Simulation summary

Formula & Symmetry & Theory & Remark & Energy of mixing from InGaS2 and InGaTe2 in the R3m structure [meV/atom] \\
\hline
In$_{2}$Ga$_{2}$Te$_{3}$S & R3m & MACE-MPA-0+D3(BJ) (machine-learned potential) & doubtful: the cell and its end members may not have kept one structure & 49.70 \\